Calculated properties

1. Sr3PbF8 in Pm-3m: HSE06@PBE theoretical E_gap 6.63 eV